{"formula": "Ta3Mn3Ir3Al2Tl", "sg": "Imm2", "case": "-2.25% biaxial strain in the (001) plane", "xc": "r²SCAN", "strain-induced change in total energy [meV/atom]": 18.55, "mean in-plane stress (negative in compression) [GPa]": -9.082}